Formula	Space group	Case	Functional	Average surface stress (f_xx + f_yy)/2 (positive in tension) [N/m]
MnIrSi	Pnma	(100) slab, Mn-terminated, with Ir beneath	DFT-r2SCAN	-0.4